First-principles data

calcium cobalt gallium boride CaCo2Ga2B in #123
functional: r2SCAN
maximum ρλ over the transport axes: 84.7 ×10⁻¹⁶ Ω m²